We ran harmonic transition-state theory on RPBE//rev-vdW-DF2 on the reaction CH3CHCHC* → CH2CHCHC* + H* on Rh(100) and found that its log₁₀ of the forward rate constant kf (s⁻¹) at 200 °C is 5.0, its log₁₀ of the forward rate constant kf (s⁻¹) at 300 °C is 6.3, its log₁₀ of the forward rate constant kf (s⁻¹) at 400 °C is 7.2 and its log10 of the backward rate constant in site⁻¹ s⁻¹ at 300 °C and unit coverages is 7.1.

When the reaction Mo((CH3)3CN)2(N(CH3)2)2* + O* → Mo(CH3C(CH2)(CH3)N)((CH3)3CN)(N(CH3)2)2* + OH* on Mo(321) precovered with 7.8 O per nm² (1.67 nm² surface supercell) is calculated with harmonic transition-state theory on RPBE//rev-vdW-DF2 (remark: the layer rearranges into a higher form than its reference, and a lower one may exist; it may split as it lands; may be too fast, as any rise to the separated fragments isn't counted), the common logarithm of the rate constant of the forward reaction in s⁻¹ per site, at 200 °C and unit coverages is -4.0, the common logarithm of the rate constant of the forward reaction in s⁻¹ per site, at 300 °C and unit coverages is -1.2 and the common logarithm of the rate constant of the forward reaction in s⁻¹ per site, at 400 °C and unit coverages is 0.8.

When SiH2* → SiH* + H* on Ir(100) is calculated with harmonic transition-state theory on RPBE//rev-vdW-DF2 (remark: no saddle was found on the path), the log₁₀ of the forward rate constant kf (s⁻¹) at 200 °C is 13.0, the log₁₀ of the forward rate constant kf (s⁻¹) at 300 °C is 13.1, the log₁₀ of the forward rate constant kf (s⁻¹) at 400 °C is 13.1 and the log10 of the backward rate constant in site⁻¹ s⁻¹ at 300 °C and unit coverages is -1.0.